First-principles data

the aqueous cleavage of the Si-O bond of Si(OH)2F-OSiH3 (a cluster model of SiO2) by water (helped by H2PO4⁻), 3 further explicit waters, etchant at 1 mol/L, associative path / ωB97M-V/SMD//B3LYP-D4 (remark: this method missed its lab check) / activation free energy at 25 °C (largest rise from the reactants or any earlier minimum): 49.1 kJ/mol / log10(k_Eyring/s⁻¹) per bond at 25 °C with 1 mol/L etchant: 4.2 / common logarithm of the per-bond second-order rate constant k2 in L mol⁻¹ s⁻¹ (Eyring theory, 25 °C, infinite dilution): 4.6
p-OSG (SiCOH) with 2 CH3 per 3 Si (cell composition Si27C18O45H54), one Cl2 molecule, at one cell's lowest site, centred 2.5 Å from the nearest atom of the undisturbed glass, closest contact Cl to H 2.86 Å / PBE0-D3(BJ) on r2SCAN+rVV10 geometries (remark: not checked against measurements; the glass is a bond-switching model; for the intact gas, which may also react with the glass) / E_sol (vs. free gas, < 0 if bound): -0.46 eV
ordered Hf0.5Zr0.5O2 (space group Pc), C_O defect, polar orthorhombic phase, Hf and Zr in alternate (001) planes, charge -1, spin 1/2, on the O site with 2 Hf and 2 Zr at a mean 2.19 Å, about C1 symmetry, nucleus: C with 2 Hf at 2.14 to 2.23 Å and 2 Zr at 2.19 to 2.21 Å, part of the defect and with the most spin / hybrid DFT (HSE06) (remark: this charge is never the stable one) / A(¹³C) principal value (smallest in magnitude): -28.8 MHz / A(¹³C) principal value (second largest in magnitude): -29.9 MHz / ¹³C hyperfine principal value Azz (largest in magnitude): 145 MHz / core-polarization contribution to the ¹³C isotropic hyperfine coupling constant: -67.9 MHz
gas-phase insertion NbH3Cp2 + SiH2 → NbH2(SiH3)Cp2 / ωB97M-V//ωB97X-D3(BJ) / Eckart tunnelling factor κ at 100 °C for the highest TS: 1 / Eckart tunnelling factor κ at 200 °C for the highest TS: 1 / Eckart tunnelling factor κ at 300 °C for the highest TS: 1 / Eckart tunnelling factor κ at 400 °C for the highest TS: 1
Si cluster model Si(SiH3)2F-H undergoing Si-H oxidation by peroxyacetic acid in water, 3 further explicit waters, etchant at 1 mol/L, multistep oxidation / ωB97M-V/SMD//B3LYP-D4 (remark: this method missed its lab check) / G_rel of the reactant complex (RC) at 25 °C, with the infinitely separated reactants set to zero: 23.0 kJ/mol / Gibbs free energy of the first transition state (Si-O bond formation and 2 H transfers) relative to the separated reactants at 25 °C: 41.4 kJ/mol / free energy ΔG of the reaction intermediate referenced to infinitely separated reactants (adduct, 25 °C): 37.9 kJ/mol / G_rel of TS2 (H–O formation + Si–H scission + O–O scission + H transfer, 25 °C, zero at isolated reactants): 87.1 kJ/mol / ΔG(separated reactants → product complex) at 25 °C: -421.4 kJ/mol
dissociative electron attachment to gas-phase GeH2(OH2) producing GeH2⁻ and H2O / B2GP-PLYP-D3(BJ)//ωB97X-D3(BJ) (remark: not checked against measurements) / reaction threshold energy from thermochemistry at 0 K: -0.55 eV
clean strained Si(001)-(2×1), ε∥ = −3.0%, reaction SiH3CH3(g) → SiH2CH3* + H* (dissociative adsorption) at the two atoms of one dimer (bare Si and bare Si), 2.22 nm² cell / rev-vdW-DF2//r2SCAN+rVV10 (remark: not checked against measurements) / E_ads of the unreacted molecule (negative = bound): -0.52 eV / reaction energy relative to the separated reactants: -2.07 eV
gaseous Al(vinyl)2, name: divinylaluminium / B2GP-PLYP-D3(BJ)//ωB97X-D3(BJ) (remark: not checked against measurements) / vertical ionization potential: 7.15 eV / AIE: 6.22 eV / vertical first electron affinity: 0.64 eV / AEA: 1.04 eV / vertical photodetachment energy of the anion: 1.36 eV
Si2N2O (disilicon dinitride oxide) (space group Cmc2_1), interstitial Cu diffusion, path: the lowest for long-range travel along one line, charge +1 / DFT (r2SCAN) (remark: not checked against measurements) / lowest principal value of the migration dipole tensor, P_saddle − ⟨P_ground⟩ with the ground state averaged over its orientations (positive when it dilates the lattice): 3.8 eV / intermediate principal component of the activation elastic dipole, saddle point minus orientation-averaged ground state (positive if it expands the crystal): 3.9 eV / highest principal value of the activation elastic dipole tensor (saddle point minus orientation-averaged ground state, positive for expansion): 8.1 eV
reaction Hf(CH3NCH2)(N(CH3)2)3* → Hf(N(CH3)2)3* + CH3NCH2* on Hf/N-terminated HfN(100) / harmonic transition-state theory on RPBE//rev-vdW-DF2 (remark: the program warned about an electronic state; no saddle, as the path falls straight to the products) / log10 kf(200 °C) in s⁻¹: 0.0 / log10 kf(300 °C) in s⁻¹: 2.3 / log10 kf(400 °C) in s⁻¹: 3.9 / common logarithm of the rate constant of the back reaction in s⁻¹ per site, at 300 °C and unit coverages: 1.2
ZnSe (zinc(II) selenide), Sn_Se defect / hybrid DFT (HSE06) (remark: a further charge may be stable; a charge may not be stable) / lower limit of the stable charge states: -2 e
dissociation of an isolated CH2SH molecule into HSCH and H⁻ upon capture of a free electron, parent molecule: sulfanylmethyl radical / PBE0-D3(BJ)//ωB97X-D3(BJ) (remark: not checked against measurements) / reaction threshold energy from thermochemistry at 0 K: 3.28 eV
gas-phase reaction Ru(CO)5 → Ru(CO)4 + CO / PBE0-D3(BJ) (remark: this method missed its lab check) / bond dissociation enthalpy at 298 K: 144.4 kJ/mol / ΔS_rxn at 298 K and 1 bar: 164 J/(mol K)
the Cu adatom on Al-terminated D513 Cu2Al3(0001), ideal cut / r2SCAN + transition-state theory with an assumed prefactor (remark: this method missed its lab check on pure metals' adatoms; no saddle was resolved above the path's highest minimum; the saddle point is unconfirmed; another, rearranged cut of this plane is lower; this ideal face wouldn't be stable in equilibrium) / log10 of the defect diffusivity in cm²/s at 300 °C: -13.0
clean Cu(111) surface, tetrakis(dimethylamido)hafnium adsorbed on a full inhibitor layer of 1,2,4-triazole (bound by triazole → C2H2N3* + ½ H2; 5.4 per nm²), 1.48 nm² cell / transition-state theory on r2SCAN+rVV10 (remark: not checked against measurements; with estimated vibrations) / activation energy of non-dissociative desorption at 250 °C (Arrhenius): 1.84 eV / log10(ν_des / s⁻¹) for desorption of the intact molecule at 250 °C: 22.3 / base-10 logarithm of the rate constant for desorption of the intact molecule in s⁻¹ at 150 °C: 0.4 / base-10 logarithm of the rate constant for desorption of the intact molecule in s⁻¹ at 250 °C: 4.6 / base-10 logarithm of the rate constant for desorption of the intact molecule in s⁻¹ at 350 °C: 7.4
HfO2 (polar orthorhombic Pca2₁) doped with Mg on 3.12% of the cation sublattice and charge-balanced by vacancies on 1.56% of O sites, (111) film at +2% biaxial strain, one quasi-random Hf31MgO63 cell, uniform polarization reversal with the polar and spacer layers swapping roles / r2SCAN+rVV10 (remark: another path to the same state is lower) / volume per cation site (TS): 35.27 Å^3 / computed Eg (at the transition state): 4.42 eV
reaction Mo((CH3)3CN)2(N(CH3)2)2(NH2)* + H* → Mo((CH3)3CN)2(N(CH3)2)(NH2)* + HN(CH3)2* on Mo/N-terminated β-Mo2N(001) / r2SCAN+rVV10//rev-vdW-DF2 (remark: this method puts whole depositions too far uphill) / reaction energy with each species adsorbed separately: -1.80 eV
amorphous InGaZnO4, In atom (bonded to 5 O; 3.45 Å from the defect) at an O vacancy (charge 0; the missing O was bonded to 2 Ga and 1 Zn; nearest metals Ga at 1.4 Å, Ga at 1.5 Å, Zn at 2.8 Å, In at 2.9 Å and In at 3.4 Å) / HSE06 on r2SCAN geometries (remark: such values missed their lab check, which had only other elements; a learned potential made the glass; includes a lasting rearrangement of the glass) / ¹¹⁵In C_Q: -140 MHz
hcp Ru(0001) / 7.3 F atoms per nm² / CsCl-type NiAl(110) junction, listed from the bottom up, matched at 13:7 surface cells, strained by up to 1.1%, close-packed rows parallel / DFT (r2SCAN) (remark: an idealized interface; a lower structure may exist) / net Bader charge of the F normalized to interface area: -7.1 e/nm²
SiCl3N(CH3)2 adsorbed on Si-terminated CoSi2(111) / detailed balance with unit sticking on optB88-vdW//rev-vdW-DF2 (remark: the same calculation in rev-vdW-DF2 missed its lab check on binding energies) / desorption rate constant at 200 °C, log10(k/s⁻¹): 10.1 / desorption rate constant at 300 °C, log10(k/s⁻¹): 11.3 / desorption rate constant at 400 °C, log10(k/s⁻¹): 12.1
NiAl (nickel monoaluminide) (space group Pm-3m), migration of a lattice Al atom into a neighboring V_Al site, 2.86 Å jump with fractional vector 1, 0, 0 / DFT-PBEsol (remark: not checked against measurements) / migration energy Em: 1.36 eV
dissociative electron capture by gaseous SOI2 to give SI2⁻ and atomic oxygen / PBE0-D3(BJ)//ωB97X-D3(BJ) (remark: not checked against measurements) / reaction threshold energy from thermochemistry at 0 K: 1.65 eV
Ta (tantalum metal) (space group Im-3m) / RPBE on rescaled r2SCAN geometries (remark: not checked against measurements) / area-normalised bulk conductance in the ballistic limit ([110] direction, 300 K): 1.68 ×10¹⁵ S/m²
clean TiN (100) facet, reaction Mo(NtBu)2(NMe2)2 → Mo(NtBu)2(NMe2)* + NMe2* (Mo(NtBu)2(NMe2)2 = bis(tert-butylimido)bis(dimethylamido)molybdenum) at a full inhibitor layer of acetic acid (bound by AcOH → C2H3O2* + ½ H2; 5.6 per nm²), 1.78 nm² cell / optB88-vdW//r2SCAN+rVV10 (remark: not checked against measurements; a higher saddle may lie on the way; a surface atom is drawn up, over an unknown barrier; from a constrained structure, not a true saddle; the inhibitors move aside, over an unknown barrier) / ΔE‡ relative to the separated reactants: 2.70 eV / increase in TS energy caused by the inhibitor, relative to the uninhibited surface, each at its best site: 5.32 eV
Ir (iridium) (space group Fm-3m), in compression along [110], other stresses relaxed / DFT (r2SCAN) / elastic strain energy per atom under a compressive strain of 0.8%: 1.8 meV atom⁻¹ / elastic strain energy per atom under a compressive strain of 2%: 11.7 meV atom⁻¹ / elastic strain energy per atom under a compressive strain of 4%: 50.8 meV atom⁻¹ / elastic strain energy per atom under a compressive strain of 6%: 123.3 meV atom⁻¹ / elastic strain energy per atom under a compressive strain of 8%: 235.3 meV atom⁻¹ / elastic strain energy per atom under a compressive strain of 10%: 394.0 meV atom⁻¹
amorphous InGaZnO_x (In/Ga/Zn molar ratio 1/3/6), O atom (bonded to 2 In and 2 Zn; 3.93 Å from the defect) at an O vacancy holding two H (charge +2; as one H on metal and a hydroxyl; the missing O was bonded to 1 In, 1 Ga and 2 Zn; nearest metals Ga at 1.9 Å, Zn at 2.0 Å, Zn at 2.2 Å, In at 3.1 Å and Ga at 3.5 Å) / HSE06 on r2SCAN geometries (remark: such values missed their lab check; a learned potential made the glass; the sign means little, as η is near 1) / nuclear quadrupole coupling constant C_Q of ¹⁷O: -1.49 MHz
hexagonal boron nitride, H_i–V_B complex, at the measured lattice, charge 0, spin 1, about C2v symmetry, nucleus: N with 1 H at 1.02 Å and 2 B at 1.42 Å, 2.76 Å from the atom with the most spin / r2SCAN on HSE06 geometries (remark: in a test radical the isotropic part was over 25% off the all-electron value) / ¹⁴N isotropic hyperfine coupling constant: 7.25 MHz / dipolar hyperfine coupling T of ¹⁴N (A∥ = A_iso + 2T): 2.38 MHz
a-In2O3, In atom (bonded to 5 O; 3.92 Å from the defect) at an O vacancy holding two H (charge +2; as one H on metal and a hydroxyl; the missing O was bonded to 4 In; nearest metals In at 2.0 Å, In at 2.1 Å, In at 2.7 Å, In at 2.8 Å and In at 3.8 Å) / DFT (r2SCAN) (remark: not checked against measurements; a learned potential made the glass; without the cell's charged background, about 0.2 eV higher per unit of positive charge; with the core hole its sign may differ) / initial-state chemical shift of the In 1s binding energy from its mean in the defect-free film: 0.06 eV / ΔEB(In 1s, initial state) with respect to the same site in the defect-free cell: 0.05 eV
B1-phase GaN with Ca occupying 16.7% and Zr occupying 16.7% of cation sites, stress-free, one quasi-random Ga32Ca8Zr8N48 cell / HSE06 on r2SCAN+rVV10 geometries (remark: this method missed its lab check) / computed Eg (counting any defect levels): 2.75 eV
an isolated pair of neutral I and Lu atoms, lowest electronic state found, spin-unrestricted / scalar-relativistic LDA (remark: unlike r2SCAN's) / excess of α over β electrons at an interatomic distance of 0.4 Å: 2 / excess of α over β electrons at an interatomic distance of 1 Å: 0.00 / excess of α over β electrons at an interatomic distance of 1.2 Å: 2 / excess of α over β electrons at an interatomic distance of 1.3 Å: 2 / excess of α over β electrons at an interatomic distance of 1.6 Å: 0.00
W (space group Im-3m), under a constant hydrostatic tension of 2 GPa, in tension along [111], other stresses relaxed, stress and strain counted from the hydrostatic state / DFT (r2SCAN) / ε_trans (⊥ load, ⊥ [1-10]) at ε_axial = +1%: -0.3 % / ε_trans (⊥ load, ⊥ [1-10]) at ε_axial = +2.5%: -0.7 % / ε_trans (⊥ load, ⊥ [1-10]) at ε_axial = +5%: -1.4 % / ε_trans (⊥ load, ⊥ [1-10]) at ε_axial = +7.5%: -2.1 % / ε_trans (⊥ load, ⊥ [1-10]) at ε_axial = +10%: -2.8 % / ε_trans (⊥ load, ⊥ [1-10]) at ε_axial = +12.5%: -3.3 %
the aqueous conversion of [Mn(C3H4N2)(H2O)5]²⁺ (octahedral, sextet, ligand bound by 1 ring N, protonated at ring N) to [Mn(C3H4N2)(H2O)6]²⁺ (pentagonal bipyramidal, sextet, ligand bound by 1 ring N, protonated at ring N), balanced by liquid water; ligand, in any protonation state: imidazole / r2SCAN-D4/SMD//B3LYP-D4 with no outer waters (remark: not checked against measurements) / standard Gibbs energy change (ΔG°, 25 °C): 12.8 kJ/mol